[rev-vdW-DF2] surface step CHCHCCCHCHCC* + O* → CCHCCCHCHCC* + OH* on the (100) face of rhodium (remark: not checked against measurements): ΔEr (each adsorbed species calculated separately) = 0.07 eV
[RPBE//rev-vdW-DF2] C5H6(ad) → C5H5(ad) + H(ad) on Ni₂Al₃(10-11) (Al-terminated) (remark: not checked against measurements): ΔEr (each adsorbed species calculated separately) = -0.09 eV
[RPBE//rev-vdW-DF2] bond-scission step SiHN(C(CH₃)(NCH₃))(CH₃)* -> SiN(C(CH₃)(NCH₃))(CH₃)* + H* on Ni/Si-terminated NiSi(010) in the b < a < c axis setting (remark: not checked against measurements): ΔEr (each adsorbed species calculated separately) = -0.75 eV
[RPBE//rev-vdW-DF2] CH₃OH* → CH₂OH* + H* on Ru(0001) at an hfac precoverage of 1.3 nm⁻², 1.59 nm² cell, hfac: hexafluoroacetylacetonate (remark: not checked against measurements): ΔEr (each adsorbed species calculated separately) = 0.06 eV
[r2SCAN+rVV10//rev-vdW-DF2] the reaction AlH2(Me-amd)* → AlH(Me-amd)* + H* on Al/Cu-terminated η2-CuAl(001) (axes b < c < a), Me-amd: N,N'-dimethylacetamidinate (remark: this method puts whole depositions too far uphill): ΔEr (each adsorbed species calculated separately) = -0.11 eV
[HSE06-D3(BJ)//r2SCAN+rVV10 with a ωB97M-V cluster correction] Si(100)-(2×1), with one F on each dimer atom, etch step F(g) → F (on the site's own Si), with the surface's Ge-Si (the named bond) parted (the first reaction of F• near the Si-Ge back bond of (*Ge)2(*SiF)SiF; Ge in place of two of the site's Si neighbours), 1.18 nm² cell (remark: not checked against measurements; its electronic state is in doubt): energy of reaction, separated reactants to product = -3.79 eV
[optB88-vdW//rev-vdW-DF2] *CH₂CHCH → *CHCHCH + *H over Ir(100) (remark: not checked against measurements): ΔEr (each adsorbed species calculated separately) = -0.56 eV
[optB88-vdW//rev-vdW-DF2] *CH₂CHC → *CHCHC + *H over Pt(111) (remark: not checked against measurements): ΔEr (each adsorbed species calculated separately) = 0.50 eV
[optB88-vdW//rev-vdW-DF2] surface reaction AlH(CH₃)₂I* + Cu* → Al(CH₃)₂I* + CuH* on θ-CuAl₂(101) with a mixed Al/Cu surface termination (remark: this method puts whole depositions too far uphill; a bond is so stretched that an adsorbate may be little more than its pieces; an adsorbate has partly split): ΔEr (each adsorbed species calculated separately) = 0.17 eV
[RPBE//rev-vdW-DF2] the reaction CH3CH(CH3)C(CH3)CH3* → CH3C(CH3)C(CH3)CH3* + H* on Al/Ru-terminated RuAl(110) (remark: not checked against measurements): ΔEr (each adsorbed species calculated separately) = -0.51 eV
[RPBE//r2SCAN+rVV10] bare InAs(110), etch step (*As)(*Br)InBr2 → the surface without it + InBr3(g) (InBr3 leaving; once the site has reacted with 3 Br2), 1.57 nm² cell (remark: not checked against measurements): ΔE_rxn including desorption of the products = 0.32 eV
[rev-vdW-DF2] Al(CH₃)₂Cl* + NiCl₂* → Al(CH₃)₂Cl₂* + NiCl* on NiAl(110) (Al/Ni termination) (remark: this method puts whole depositions too far uphill): ΔEr (each adsorbed species calculated separately) = 0.20 eV
[RPBE//rev-vdW-DF2] decomposition of CH₃CH₂I* to C₂H₅* + I* on the (110) surface of molybdenum precovered with ethylbenzene at 1.7 molecules per square nanometer, 1.75 nm² cell, PhEt: ethylbenzene (remark: not checked against measurements; the search may have missed a lower arrangement of the layer): ΔEr (each adsorbed species calculated separately) = -1.65 eV
[rev-vdW-DF2//r2SCAN+rVV10] amorphous Si2N2O with 1.7 NH2, 3.4 OH and 3.4 NH per nm², reaction NH2* + H2O → OH* + NH3 (surface group's replacement), in-plane supercell area of 1.18 nm² (remark: not checked against measurements; its edge-sharing tetrahedra may be unusually reactive; one patch of a glass that a learned potential made): E_rxn (non-interacting reactants to non-interacting products) = -0.23 eV, reaction energy ΔE from non-interacting reactants to adsorbed products, desorption not included = -0.47 eV, E_des of the gas-phase product = 0.24 eV
[rev-vdW-DF2//r2SCAN+rVV10] Cl-terminated Si₀.₅Ge₀.₅(100)-(2×1) with one Cl per dimer atom, etch step (*Ge)(*Si)SiCl2 + HCl(g) → (*Ge)SiCl3 + *SiH (HCl breaking the Si-Si back bond; once the site has reacted with 1 HCl), simulation cell of 1.22 nm² (remark: not checked against measurements; includes the strain of a crowded layer; one random arrangement of the alloy; other bonds change too): relative energy of the product (separated reactants = 0) = -0.68 eV
[rev-vdW-DF2] reaction MoHCp2* → MoH(Cp)* + (Cp)* on Si-terminated Mo5Si3(110) (remark: this method puts whole depositions too far uphill): ΔEr (each adsorbed species calculated separately) = -0.97 eV